First-principles data

vdW-DF-C09 predicts that a nanosheet of Br2 Se1 Sr2 [R-3m] (N = 2 layers) has a calculated min. direct gap of 4.088 eV.
PET-OMat-S (machine-learned potential) gives C2 Cr1 Ta1 V1 [R3m] a Voigt–Reuss–Hill shear modulus of 112.6 GPa, an isotropic Young's modulus in the Voigt–Reuss–Hill (VRH) scheme of 292.8 GPa, a C11 of 438.2 GPa, a C12 of 129.2 GPa, a C13 of 163.5 GPa and a C33 of 414.4 GPa.
r2SCAN0 predicts that Al2 Ga6 N1 P7 [Cm] has a calculated max. energy gap near E_F of 1.310 eV and a calculated occupied-unoccupied gap of 1.310 eV.
DFT (PBEsol) predicts that neutral antisite Cu on the Ni sublattice in Cu13 Ni2 [P-1] (Cu-rich case, periodic cell with 30 atoms) has a formation energy of 0.0 eV.
SG4 predicts that the Ag3 Ga3 In1 (0001) surface [P63/mmc] (7.1-Å-thick slab) has a calculated energy band gap of 0.0 eV.
DFT (PBEsol) predicts that Au1 Ga1 Zr1 [F-43m] has a bulk modulus of 131 GPa.
DFT (PBEsol) gives Ag3 Au7 [C2/m] an E_f of 0.0 eV per atom.
TASK gives the (001) surface of OsGa2 [Fddd] (4.3 Å film) (remark: doubtful) an electron work function of 4.4 eV.
DFT (PBEsol) predicts that the (010) surface of CoFe [Cmme] (7.9 Å film) has a surface energy σ of 2.7 J m⁻².
DFT (PBEsol) predicts that a Pt substitutional on Ni (site 2 of 5) in Co3 Cu2 Ni5 [P3m1] (Pt doping level: 20%) has a cell parameter a of 2.536 Å, a c-axis length of 20.24 Å, a mean distance between the dopant and its 12 nearest neighbours of 2.593 Å and a relative change in volume per atom of 6.503 %.
WC predicts that the Au8 Pd1 (110) surface [I4/mmm] (18.2-Å-thick slab) has a mean density of states in a window of roughly ±0.2 eV centred on E_F of 0.314 states/eV per atom.
SevenNet-l3i5 (machine-learned potential) gives Ag5 In2 Sn2 [P-1] (remark: doubtful: it relaxed to a cell whose proportions differ from the given one's by over 8%) a softest optical mode frequency at q = 0 (negative if unstable) of 14.91 cm-1.
hybrid DFT (HSE06) predicts that the (001) surface of Ta3Nb2C5 [Immm] (15.7 Å film) has an electron work function of 4.0 eV.
DFT (r2SCAN) gives Ir substituting for Ni in Pd6NiCu [P4/mmm] (1 in 4) a substitution energy of 0.4 eV.
HSEsol gives the Ir3 Rh1 (0001) surface [P63/mmc] (11.0-Å-thick slab) a calculated energy band gap of 0.0 eV.
MACE-MPA-0 (machine-learned potential) predicts that C4 Lu1 Mn4 Sc1 [F222] has a V/N of 11 Å³/atom.
BEEF-vdW predicts that Nb substituting for Au in purple plague (AuAl2) [Fm-3m] (1 in 8) has a mean density of states in a window of roughly ±0.4 eV centred on E_F of 0.307 states/eV per atom.
DFT (r2SCAN) predicts that a neutral missing Hf atom (site 1 of 2) in Hf2 Se3 [P21/m] (30 atoms per supercell) has an average nearest-neighbor outward relaxation at the defect site of 0.009 Å and a maximum displacement of a host atom from its unrelaxed position of 0.145 Å.
DFT (r2SCAN) predicts that a neutral In vacancy in IrIn2O6 [Pnnm] (36-atom cell, from the pure elements) has a formation energy of 6.5 eV.
DFT-LDA predicts that the Pt3 Te2 (0001) surface [R32] (10.6-Å-thick slab) (remark: doubtful: it includes the strain energy of another functional's geometry) has a surface energy σ of 1.2 J m⁻².
DFT (r2SCAN) predicts that ordered Sc2Te0.25S0.75 [I4mm] has a calculated energy band gap of 0.0 eV.
DFT (PBEsol) predicts that a neutral Hf vacancy (site 2 of 3) in Hf3Nb4C2N5 [Cm] (42-atom cell) has a mean density of states in a window of roughly ±0.4 eV centred on E_F of 0.328 states/eV per atom.
DFT (PBEsol) gives the (100) face of SrO2 (strontium peroxide) [Immm] (14.7-Å-thick slab) an electron affinity (EA) of 1.6 eV.
DFT (r2SCAN) gives Fe8Pt4NiPd [Amm2] (remark: doubtful: it includes the strain energy of another functional's geometry) a mixing energy relative to Fe4Pt2Ni and Fe4Pt2Pd in the I4mm structure of 16.07 meV per atom.